Computed values

the gas-phase dissociative electron attachment e⁻ + GeHMe3 → GeHMe2⁻ + CH3 was studied in ωB97M-V//ωB97X-D3(BJ) (remark: not checked against measurements), where its thermodynamic threshold (T = 0 K) equals 2.12 eV.
the SiBr + O⁻ channel of DEA to gaseous SiOBr was studied in r2SCAN-D4//ωB97X-D3(BJ) (remark: not checked against measurements), where its thermodynamic threshold (T = 0 K) equals 4.33 eV.
the gas-phase dissociative electron attachment e⁻ + BF3(OMe2) → BF2(OMe2)⁻ (as loosely held pieces) + F was studied in B2GP-PLYP-D3(BJ)//ωB97X-D3(BJ) (remark: not checked against measurements), where its thermodynamic threshold (T = 0 K) equals 6.58 eV.
electron-induced dipolar dissociation (DD) of an isolated Au(PF3) molecule into Au⁺ and [PF3]⁻ was studied in B2GP-PLYP-D3(BJ)//ωB97X-D3(BJ) (remark: not checked against measurements), where its thermodynamic threshold (T = 0 K) equals 10.37 eV.
Within B2GP-PLYP-D3(BJ)//ωB97X-D3(BJ), the gas-phase dissociative ionization e⁻ + ZnMe2(OMe2) → ZnMe(OMe2) + CH3⁺ + 2 e⁻ (remark: not checked against measurements) is found to have a thermodynamic threshold (T = 0 K) of 12.91 eV.
Within PBE0-D3(BJ)//ωB97X-D3(BJ), the gas-phase dissociative electron attachment e⁻ + Nb(NtBu)F3 → NbF3 + NtBu⁻ (remark: not checked against measurements; a ground state's spin is unsure) is found to have a thermodynamic threshold (T = 0 K) of 5.32 eV.
Within ωB97M-V//ωB97X-D3(BJ), gas-phase negative ion formation via e⁻ + GeHCl2 → GeHCl⁻ + Cl (remark: not checked against measurements) is found to have a thermodynamic threshold (T = 0 K) of 1.29 eV.
the gas-phase ion-pair formation e⁻ + Hf(NMe2)3(OiPr) → Hf(NMe2)2(OiPr)⁺ + NMe2⁻ + e⁻ was studied in B2GP-PLYP-D3(BJ)//ωB97X-D3(BJ) (remark: not checked against measurements), where its thermodynamic threshold (T = 0 K) equals 9.01 eV.
Within r2SCAN-D4//ωB97X-D3(BJ), the gas-phase dissociative electron attachment e⁻ + C3F6 → CF3CCF2 + F⁻ (parent molecule: hexafluoropropene) (remark: not checked against measurements) is found to have a thermodynamic threshold (T = 0 K) of 1.67 eV.
Within B2GP-PLYP-D3(BJ)//ωB97X-D3(BJ), e + AlH2(OH) → H + AlH(OH)+ + 2e (dissociative ionization, gas phase) (remark: not checked against measurements) is found to have a thermodynamic threshold (T = 0 K) of 10.54 eV.
the gas-phase dissociative ionization e⁻ + SnOCl → SnO + Cl⁺ + 2 e⁻ was studied in ωB97M-V//ωB97X-D3(BJ) (remark: not checked against measurements; unsure, as CCSD(T) disagrees), where its thermodynamic threshold (T = 0 K) equals 15.00 eV.
the gas-phase ion-pair formation e⁻ + HfFCl3 → HfFCl2⁺ + Cl⁻ + e⁻ was studied in B2GP-PLYP-D3(BJ)//ωB97X-D3(BJ) (remark: not checked against measurements), where its thermodynamic threshold (T = 0 K) equals 9.62 eV.
the ionizing electron–MoCl2(CO)2 collision producing MoCl2(CO) + CO⁺ + 2e in the gas phase was studied in CCSD(T)//ωB97X-D3(BJ) (remark: not checked against measurements; a ground state's spin is unsure), where its thermodynamic threshold (T = 0 K) equals 15.70 eV.
the gas-phase dissociative ionization e⁻ + Al(OiPr)3 → Al(OiPr)2⁺ (rearranged) + OiPr + 2 e⁻ was studied in r2SCAN-D4//ωB97X-D3(BJ) (remark: not checked against measurements), where its thermodynamic threshold (T = 0 K) equals 11.26 eV.
the gas-phase dissociative electron attachment e⁻ + Si(vinyl)3 → Si(vinyl)2 + C2H3⁻ was studied in B2GP-PLYP-D3(BJ)//ωB97X-D3(BJ) (remark: not checked against measurements), where its thermodynamic threshold (T = 0 K) equals 2.35 eV.
Within CCSD(T)//ωB97X-D3(BJ), the gas-phase dissociative ionization e⁻ + MoSF → MoS⁺ + F + 2 e⁻ (remark: not checked against measurements; some of this molecule's thresholds have a large triples correction; spin-contaminated) is found to have a thermodynamic threshold (T = 0 K) of 12.97 eV.
Within r2SCAN-D4//ωB97X-D3(BJ), the gas-phase dissociative ionization e⁻ + TaCl4(NSi2H6) → TaCl3(NSi2H6) + Cl⁺ + 2 e⁻ (remark: not checked against measurements) is found to have a thermodynamic threshold (T = 0 K) of 17.02 eV.
gas-phase negative ion formation via e⁻ + MoO(OH)2 → Mo(OH)2⁻ + O was studied in CCSD(T)//ωB97X-D3(BJ) (remark: not checked against measurements; some of this molecule's thresholds have a large triples correction; a ground state's spin is unsure), where its thermodynamic threshold (T = 0 K) equals 5.94 eV.
the gas-phase dissociative ionization e⁻ + ZnEt(NiPr2) → ZnEt⁺ + NiPr2 + 2 e⁻ was studied in PBE0-D3(BJ)//ωB97X-D3(BJ) (remark: not checked against measurements), where its thermodynamic threshold (T = 0 K) equals 9.88 eV.
Within ωB97M-V//ωB97X-D3(BJ), ion-pair production in the gas phase (e + SnCl3(OH) → SnCl2(OH)⁺ + Cl⁻ + e) (remark: not checked against measurements) is found to have a thermodynamic threshold (T = 0 K) of 8.50 eV.
the gas-phase DEA channel Co(CO)(NO)(PH3) + e⁻ → Co(CO)(PH3) + NO⁻ was studied in r2SCAN-D4//ωB97X-D3(BJ) (remark: not checked against measurements; the double hybrid and the other functionals disagree), where its thermodynamic threshold (T = 0 K) equals 2.21 eV.
e + MoCl2 → Cl + MoCl+ + 2e (dissociative ionization, gas phase) was studied in r2SCAN-D4//ωB97X-D3(BJ) (remark: not checked against measurements), where its thermodynamic threshold (T = 0 K) equals 12.27 eV.
Within ωB97M-V//ωB97X-D3(BJ), the InHI + H⁻ channel of DEA to gaseous InH2I (remark: not checked against measurements) is found to have a thermodynamic threshold (T = 0 K) of 2.15 eV.
Within r2SCAN-D4//ωB97X-D3(BJ), the gas-phase dipolar dissociation e⁻ + CF2BrCF2Br → CF2Br⁺ + CF2Br⁻ + e⁻ (parent molecule: 1,2-dibromotetrafluoroethane) (remark: not checked against measurements) is found to have a thermodynamic threshold (T = 0 K) of 9.68 eV.